Computed values

r²SCAN ΔSCF run on Ti3AlC(001)–amorphous HfO2–Ti3AlC(001) junction, O atom (bonded to 3 Hf at 1.99 to 2.04 Å; 2.5 Å from the defect's centre; 4.7 Å into the amorphous HfO2 from the electrode's outer plane) at an O vacancy (3.8 Å into the amorphous HfO2 from the electrode's outer plane) in a stack (remark: atoms' shifts narrowly missed their lab check; one small model of the interface; the stack's own moments are left out) finished: O 1s core-level shift relative to the same atom in the defect-free structure = -0.17 eV
r²SCAN+rVV10 run on monolayer of SnS-type GeS containing an uncharged 180° domain wall, at +2% strain along the armchair axis with the other axis held, started on a row with an upper metal, two walls per 10 cells (remark: not checked against measurements; the wall may be at a saddle, and functionals differ widely) finished: σ_DW (negative if stripe domains are more stable) = 235.91 meV/Å, wall width (steepest-slope definition, between rows) = 4.2 angstrom, maximum polar displacement between domain walls normalized to the single-domain value = 1.09
HISS + transition-state theory with a kT/h prefactor run on a Si dangling bond (backed by two Si and one Ge) near the interface of SiO2 on Si0.5Ge0.5(001) strained to Si, 0.8 Å into the Si0.5Ge0.5 from interface 2, total charge 0, reaction: Si• + HCl → Si-Cl + H (remark: one path at one site in one model; a route with other bond changes is lower; the released atom ends up bonded, not free; not checked against measurements) finished: log10 of the zero-point-energy-corrected forward reaction frequency in Hz (s⁻¹) at 125 °C = 6.3, log10 of the zero-point-energy-corrected forward reaction frequency in Hz (s⁻¹) at 400 °C = 9.2, common logarithm of the zero-point-corrected back-reaction rate in s⁻¹ at 125 °C = -6.0, common logarithm of the zero-point-corrected back-reaction rate in s⁻¹ at 400 °C = 1.9
r²SCAN + transition-state theory with a kT/h prefactor run on vacant oxygen site near the boundary between amorphous Al2O3 and the (-201) face of β-phase Ga2O3, 0.8 Å into the β-Ga2O3 from interface 2, total charge +1, reaction: H in the O vacancy → the vacancy + H on a nearby anion (remark: one path at one site in one model; not checked against measurements) finished: log10 of the zero-point-energy-corrected forward reaction frequency in Hz (s⁻¹) at 125 °C = -9.7, log10 of the zero-point-energy-corrected forward reaction frequency in Hz (s⁻¹) at 400 °C = -0.2, common logarithm of the zero-point-corrected back-reaction rate in s⁻¹ at 125 °C = -1.2, common logarithm of the zero-point-corrected back-reaction rate in s⁻¹ at 400 °C = 4.8